Simulation summary

| crystal | symmetry | method | absorptive part of the interband relative permittivity at 0.5 eV | absorptive part of the interband relative permittivity at 0.75 eV | absorptive part of the interband relative permittivity at 1 eV | absorptive part of the interband relative permittivity at 1.25 eV | absorptive part of the interband relative permittivity at 1.5 eV | absorptive part of the interband relative permittivity at 2 eV |
|---|---|---|---|---|---|---|---|---|
| La4Sn2N | I4/mmm, no. 139 | r2SCAN | 22 | 16 | 16 | 16 | 15 | 12 |
| ScHf4Zn5 | P4/mmm, no. 123 | r2SCAN | 26 | 28 | 26 | 26 | 27 | 26 |